DFT results

layered hexagonal GaN co-doped with 8.33 cat% Zn and 8.33 cat% Sn, held flat, fully relaxed, single Ga₄₀Zn₄Sn₄N₄₈ SQS; HSE06 on r2SCAN+rVV10 geometries (remark: not checked against measurements); total energy relative to the wurtzite structure: 424.0 meV per formula unit
MgO in Fm-3m, Ga on Mg's site next to Sc on Mg's site, charge +1, spin 1/2, about C2v symmetry, nucleus: Mg with 6 O at 2.07 to 2.11 Å, 4.24 Å from the atom with the most spin, mean of 2 alike; PBEsol on HSE06 geometries (remark: this charge is never the stable one; the isotropic part lacks core polarization); A_iso(²⁵Mg): -7.97 MHz; axial component b of the ²⁵Mg hyperfine tensor (A_∥ = A_iso + 2b): -0.29 MHz
GaAs, Mg–Ga complex (MgGa–GaAs), charge -1, atom: As with 3 Ga at 2.43 to 2.44 Å and 1 Mg at 2.52 Å, 2.5 Å from the defect; DFT-r2SCAN; ground-state Bader charge of As: -0.97 e; change in As Bader charge relative to the perfect crystal: -0.30 e
gas-phase dissociative electron attachment e⁻ + Zr(vinyl)(NMe2)3 → Zr(NMe2)3⁻ + C2H3; B2GP-PLYP-D3(BJ)//ωB97X-D3(BJ) (remark: not checked against measurements); 0 K thermochemical limit for the reaction: 3.43 eV